monoclinic ZrO2 (P21/c), interstitial O, charge -1, spin 1/2, about C1 symmetry, nucleus: Zr with 8 O at 2.08 to 2.33 Å, 2.11 Å from the atom with the most spin; DFT-HSE06 (remark: this charge is never the stable one; the isotropic part is numerically unsure by about 3 MHz; the isotropic part lacks core polarization); isotropic ⁹¹Zr hyperfine coupling a: 15.4 MHz